Ta$_3$Cu in Cmmm, under an applied pressure of 8 GPa by r²SCAN => lattice constant a 3.437 Å, lattice constant b 4.270 Å, lattice constant c 8.648 Å, density 15.87 g/cm³, mean distance to the nearest neighbour 2.662 Å, mean distance from the Cu site to its 14 nearest neighbours 2.863 Å
Ba$_2$Al$_2$O$_5$ in P4/mmm, under an applied pressure of 5 GPa by HSE06 => lattice constant a 3.788 Å, lattice constant c 8.028 Å, density 5.892 g/cm³, mean distance to the nearest neighbour 2.046 Å, shortest distance from Ba to its first shell of neighbours 2.670 Å, longest distance from Ba to its first shell of neighbours 2.851 Å